Task: estimate the r2SCAN meta-GGA result for NaAsSeS (Cc).
Answer: formation energy from the elements -0.70 eV per atom

Q: What does DFT-LDA give for Hf3Fe4Ge4 (Immm) (remark: the magnetic order is undecided)?
A: The largest atom-resolved magnetic moment is 0.53 μB, the volume magnetization μ0M is 0.00 T, the magnitude of the spin polarization at the Fermi level is 0.0 % and the FM stabilisation energy against the most favourable competing order is -1 meV per magnetic atom.

Task: estimate the a calculation of effective masses (r2SCAN on HSE06's structure, without spin-orbit coupling) result for rhombohedral potassium bismuth telluride KBiTe2 (R-3m, #166).
Answer: depth of the highest opposite-spin valence state below the valence band maximum 0.00 eV

Task: estimate the r2SCAN+U fit to orders, mean field result for trigonal barium cobalt oxide BaCoO2 (P3121, #152) (transition: Néel).
Answer: mean-field T_N from exchange constants fitted to magnetic orderings 281 K

Task: estimate the HSE06 hybrid DFT result for triclinic RbSb4F13 (P1, #1).
Answer: calculated smallest valence-to-conduction band separation at the same k-point 5.74 eV

Task: estimate the HSE06 hybrid DFT result for orthorhombic lithium iron fluoride LiFeF4 (Pbcn, #60).
Answer: calculated smallest valence-to-conduction band separation at the same k-point 5.34 eV and crystal density 3.68 g/cm³

Q: What does PBE with spin-orbit coupling in second variation give for tetragonal K2ReBr2Cl4 (I4/mmm, #139)?
A: The PBE orbital magnetic moment of the most magnetic atom is -0.138 μB.

Q: What does GGA-PBE give for hexagonal bismuth telluride chloride (P63mc, #186)?
A: The crystal density is 5.51 g/cm³, the signed distance to the hull of all other phases (positive above) is -29 meV/atom and the cohesive energy Ec is 2.75 eV per atom.